{"formula": "one added water molecule (whole or as two hydroxyls) in amorphous InGaZnO4 of low density (4.75 g/cm³)", "case": "mean over sites beside voids", "xc": "HISS", "remark": "a learned potential made the glass; not checked against measurements, and a related check on crystals missed", "E(2 OH) − E(intact molecule) [eV]": -0.52}